Simulation summary

r2SCAN+rVV10//rev-vdW-DF2 gives RhH(CO)4 adsorbed on Rh(111) precovered with 10.2 O per nm² (1.57 nm² cell) (remark: the same calculation in rev-vdW-DF2 missed its lab check on clean surfaces; it may split as it lands; a bond is so stretched that an adsorbate may be little more than its pieces; an adsorbed state may be short-lived; the clean surface was searched harder than the layer; the slab's lower magnetic state isn't used; the clean surface's cell may differ in width) a change in adsorption energy relative to the clean surface (positive = weaker binding) of 1.99 eV.

r2SCAN+rVV10 predicts that the reaction SiH4(g) + Cl* → SiH3* + HCl(g) (exchange with a surface group; the two bonds swap partners) at a surface Ge atom on Cl-covered Ge(110) (slab model with a 1.36 nm² lateral cell) (remark: includes the strain of a crowded layer) has a R(Si-Ge) in the transition-state geometry, new bond of 2.76 Å, a R(H-Cl) in the transition-state geometry, new bond of 1.65 Å, a TS bond length of the Si–H bond that is cleaved of 1.79 Å, a TS bond length of the Ge–Cl bond that is cleaved of 3.17 Å and a lower bound on the imaginary vibrational wavenumber of the transition state of 604 cm-1.

HSE06 hybrid DFT predicts that a ruthenium interstitial defect in alpha-Al2O3 [#167] (charge +3, spin 1/2, about C1 symmetry, nucleus: Ru with 6 O at 1.93 to 2.07 Å and 1 Al at 2.26 Å, part of the defect and with the most spin) (remark: transition-metal guests' couplings missed their lab check; the orbital term is left out, and may be large) has a ¹⁰¹Ru HFC tensor eigenvalue with the smallest absolute value of 21.9 MHz, an intermediate-magnitude principal value of the ¹⁰¹Ru hyperfine tensor of 70.0 MHz, a ¹⁰¹Ru HFC principal value Ai (largest in magnitude) of 144 MHz and a core-polarization part of the isotropic ¹⁰¹Ru hyperfine coupling of 21.1 MHz.

LAK on r2SCAN geometries predicts that P63mc ZnO containing 1.2×10²¹ cm⁻³ of Bi_Zn substitutional defects (2.78% of Zn sites) (neutral dopants on a regular lattice, r2SCAN cell of the dopant-free crystal, SOC off) (remark: not checked against measurements; one dopant per cell can't show mixed charge states) has a number of conduction electrons per impurity atom of 1.

r2SCAN+rVV10 gives the reaction Si-O + H2 → Si-H + H-O of one molecule with one Si-O bond in borosilicate glass (BSG) with 4 B atoms per 15 Si atoms (Si30B8O72 cell) (scission of a representative 1.63 Å bond, with 4 O around the attacked silicon and 2 Si subtending 124° at the leaving oxygen) (remark: this method missed its lab check on reaction energies; the glass is a bond-switching model) a ΔG_rxn (25 °C, each gas at 1 bar) of 1.89 eV, a ΔG_rxn (400 °C, each gas at 1 bar) of 2.31 eV and a ΔG_rxn (900 °C, each gas at 1 bar) of 2.86 eV.

HSE06 hybrid DFT gives an As-vacancy defect near the interface of pseudomorphically strained In0.5Ga0.5P on GaAs(001) (2.1 Å from interface 1 on the GaAs side, site with 4 Ga neighbors) (remark: one site in one model) a net spin magnetic moment in charge state +1 of 0.00 μB and a minimum Ga–Ga distance across the vacancy (q = +1) of 2.98 Å.

r2SCAN meta-GGA predicts that a Zn atom (with a share of the trapped electrons; neighbours O at 1.99, 2.02 and 2.26 Å; nearest metal Ga at 2.41 Å; 2.09 Å from the defect) at an O vacancy (charge 0; the missing O was bonded to 2 Ga and 2 Zn; nearest metals Zn at 2.1 Å, Ga at 2.2 Å, Ga at 2.2 Å, Zn at 2.3 Å and Ga at 3.5 Å) in a-Ga-Zn-O (cation ratio Ga:Zn = 2:1) (remark: a learned potential made the glass) has an increase in s-electron count within the atomic sphere relative to the same atom without the defect of 0.12.

LAK with a full core hole on r2SCAN geometries predicts that an O atom (neighbours Ga at 1.82 Å (which has 4 O), Zn at 1.98 Å (4 O), In at 2.06 Å (4 O)) in amorphous InGaZnO_x (In/Ga/Zn molar ratio 1/3/6) (no defects, quench #7, broadening = 1 eV, energy calibrated to expt. ZnO peak) (remark: such values missed their lab check; a learned potential made the glass) has an O K-edge absorption onset at a cross section of 0.25 Mb of 531.98 eV, a center of mass of the O K-edge XAS spectrum between 528 and 548 eV of 538.37 eV, a X-ray absorption peak energy Ep (O K edge, 1st of 3 peaks) of 534.0 eV, an E_peak (O K-edge XAS, 2nd of 3 peaks) of 535.8 eV and an E_peak (O K-edge absorption, peak 3 of 3) of 538.3 eV.

r2SCAN meta-GGA predicts that the polar Pca2₁ phase of Hf0.5Zr0.5O2 with 3.12 cat.% Zn and compensating vacancies on 1.56% of O sites (uniform switching through the tetragonal structure, (001) film, ε_biax = +2%, one quasirandom Zr16Hf15ZnO63 cell) (remark: not checked against measurements; the tetragonal structure is no minimum here, so the path may pass by others) has an energy difference between the reversed and initial states at fixed dopant positions of 9.4 meV per formula unit and a Psp (half the switching charge along c) of 39.4 μC/cm2.

LAK on r2SCAN geometries predicts that an O vacancy holding one H (charge 0; as H on metal; the missing O was bonded to 1 In and 2 Ga; nearest metals Ga at 1.7 Å, In at 2.2 Å, Ga at 2.9 Å, Ga at 3.2 Å and Ga at 3.6 Å) in amorphous In-Ga-Zn oxide (In:Ga:Zn = 1:4:1) (remark: not checked against measurements; a learned potential made the glass; it may ionize in a larger cell; this form is never the stable one in HSE06) has a square root of the second central moment of the full EPR spectrum due to In, Ga and H hyperfine interactions of 133.0 mT, a standard deviation of the full EPR spectrum due to In, Ga and H hyperfine splittings excluding the largest-contributing nucleus of 13.7 mT and a normalized participation ratio of the spin density (~170-atom cell) of 0.032.

RPBE ΔSCF on r2SCAN+rVV10 geometries predicts that a C atom (in C11H10Co2O5; bonded to O and Co; one of 3 alike) of the adsorbed product of the step CCTBA → CO* + C11H10Co2O5* (CCTBA dissociates at its Co-C bond) on bare Ir(111) slab (θ = 0.98 nm⁻²) (remark: its lab check passed, but had no case like this; the product may have lower forms; a charge-transfer final state, so the main line may lie higher) has a C 1s core-level binding energy relative to EF (calibrated against one experimental peak) of 286.04 eV.

ωB97M-V//r2SCAN+rVV10 predicts that the ligand transfer F* + NbCl5 → Cl* + NbFCl4, which hands Cl to a top La atom (originally bonded to 9 F) on LaF3(0001) (1.33 nm² cell) (remark: r2SCAN+rVV10 missed its lab check on barriers; a higher saddle may lie on the way; a lower path may exist) has a ΔE‡ relative to the adsorbed state of 0.85 eV, a TS energy relative to separated reactants of -1.00 eV and a reverse activation energy from the adsorbed products of 0.21 eV.

RPBE//rev-vdW-DF2 gives the reaction Ru(cod)(CO)3* → Ru(cod)(CO)2* + CO* on Ru(0001) precovered with 10.1 H per nm² (1.59 nm² cell, cod: 1,5-cyclooctadiene) (remark: the search may have missed a lower arrangement of the layer; the top lies below the separated reactants or products) an Ea,app (from the gas-phase reactant) of -0.65 eV.

r2SCAN+rVV10//rev-vdW-DF2 gives Al(CH3)BrCl adsorbed on Al-terminated D023-ZrAl3(110) (remark: the same calculation in rev-vdW-DF2 missed its lab check on binding energies) an adsorption Gibbs free energy ΔG_ads(T, p) at T = 200 °C and p = 10 Pa, harmonic approximation of -0.76 eV, an adsorption Gibbs free energy ΔG_ads(T, p) at T = 300 °C and p = 10 Pa, harmonic approximation of -0.49 eV and an adsorption Gibbs free energy ΔG_ads(T, p) at T = 400 °C and p = 10 Pa, harmonic approximation of -0.23 eV.

r2SCAN meta-GGA gives Ir at the Σ3 (111)[1-10] symmetric tilt grain boundary in bcc Mo (substituting on the most open Mo site, one solute atom per 0.69 nm²) (remark: this method missed its lab check) an energy of the segregated solute minus that of the solute on a substitutional site in bulk Mo of -1.18 eV.

r2SCAN meta-GGA predicts that N-on-O substitutional defect near the amorphous Al2O3/amorphous InGa3Zn2O8 heterointerface (1.1 Å into the amorphous InGa3Zn2O8 from interface 1, at a site bonded to 2 Ga + 1 In, Fermi level at the VBM of amorphous InGa3Zn2O8, against N2 molecules and O2 molecules) (remark: one site in one model; includes a wider rearrangement of the stack; not converged with the cell's size; an unsure charge correction; not checked against measurements) has an E_form(q = +5) of -0.65 eV.

PBEsol ΔSCF on r2SCAN+rVV10 geometries predicts that a C atom (bonded to 3 H and Si; one of 3 alike) of intact adsorbed SiMe3(OMe) on clean C54-TiSi2(001) (θ = 0.64 nm⁻²) (remark: not checked against measurements; the thin slab distorts; the surface is metastable, as it has a lower form; at best metastable, as a reacted form is lower; a bond of the surface opens; the hole is probably overscreened in this small cell) has a core-level C 1s binding-energy shift (relative to C bonded to 3 H and Si in gaseous SiMe3(OMe), after adding the adsorbate-free surface's work function) of -1.13 eV.

optB88-vdW//rev-vdW-DF2 predicts that the surface reaction NbBr5(a) → NbBr4(a) + Br(a) on the Si termination of NbSi2(10-12) in the presence of 13.7 preadsorbed Si atoms per nm² (slab area 1.53 × 10⁻¹⁴ cm² per cell) (remark: the same calculation in rev-vdW-DF2 missed its lab check on clean surfaces' barriers; the layer has a lower arrangement that the search missed; the barrier may be too high, as the path starts above the reactants' lowest state; the surface itself rearranges; the clean surface was searched harder than the layer) has a change in transition-state energy from the clean surface, with both energies relative to the gas of 1.11 eV.

HSE06 hybrid DFT gives a phosphorus dopant on a silicon site adjacent to an oxygen interstitial defect in β-Si3N4 (net spin moment: 0 μB for charge +1, 1 μB for charge 0, metastable defect configuration for charge +1) (remark: it has rearranged away from the named sites; the pair isn't bound at some charges; the carrier changes its orbital on the way; one vibration describes it poorly; such barriers missed their lab check, and real ones can be far lower) an Eb,p (classical, CC diagram, q = 0 before capture) of 0.59 eV.

r2SCAN molecular dynamics predicts that a lattice As atom given an initial recoil energy in ordered In0.5Ga0.5As (CuAu-type ordered zinc blende, 2 Ga + 2 In nearest neighbours, 144-atom supercell, 0 K, PKA ≈3° from [1-1-1] and 66° from the nearest bond, impact parameter 2.3 Å to the As atom 3.7 Å ahead along the path, single trajectory at E_PKA = 10.9 eV) has a displacement of the primary knock-on atom from its lattice site at 675.67 fs of 5.62 Å.

r2SCAN on r2SCAN+rVV10 geometries predicts that an O atom (in C10H10O3Y; bonded to O and C; one of 2 alike) of the adsorbed product of the step O-Y(C5H5)2* + O3 → O-Y(C5H5)(C5H5O3)* (earlier: YCp3 binds at O-H and loses Cp as CpH) on α-cristobalite SiO2(101) with 4.9 single silanols per nm² (coverage 0.61 per nm²) (remark: the product may have lower forms; less sure, as electrons probably drifted into a level that the hole pulls down) has a net Bader charge of the core-ionized oxygen atom, core-hole charge included of -0.28 e and a Bader electrons gained by the adsorbate upon core-hole creation (overestimates the charge transfer) of 0.07.

harmonic transition-state theory on RPBE//rev-vdW-DF2 gives the reaction PF3* → PF2* + F* on Pt(111) a log10(k1/s⁻¹), forward step, T = 200 °C of -2.8, a log10(k1/s⁻¹), forward step, T = 300 °C of -0.1, a log10(k1/s⁻¹), forward step, T = 400 °C of 1.8, a log10 kb (s⁻¹ per site, unit coverages) at 300 °C of 8.8 and a common logarithm of the reaction probability per molecule striking the surface from the gas at 300 °C of -8.1.

r2SCAN meta-GGA gives an Al atom (bonded to 4 O at 1.75 to 1.88 Å and 1 H at 1.80 Å; bonded to the added H; 2.8 Å into the amorphous Al2O3 from the electrode's outer plane) at H on O's site (1.5 Å into the amorphous Al2O3 from the electrode's outer plane) in a stack of sandwich of non-crystalline Al2O3 between tungsten (110) slabs enriched in oxygen by 6.2 atoms per nm² (remark: one small model of the interface; the stack has a lower, rebuilt form; includes a wider rearrangement of the stack; atoms move off their sites) a ground-state atoms-in-molecules (AIM) charge on Al of 2.57 e and an electron gain Δn at the core-hole site (bands within ~1 eV of EF) of 0.06.

HSE06 hybrid DFT gives near-interfacial V_O defect with one H atom added, a-La2O3 on a-SiO2 (0.5 Å into the a-La2O3 from interface 1) (remark: one site in one model; includes a wider rearrangement of the stack; not checked against measurements) an Eb(H) at constant q = 0 (vs. free H atom, Eb > 0 means bound) of 1.69 eV and a hydrogen binding energy (positive when bound, relative to the free atom) for EF at the bottom of the conduction band of amorphous La2O3 of 3.36 eV.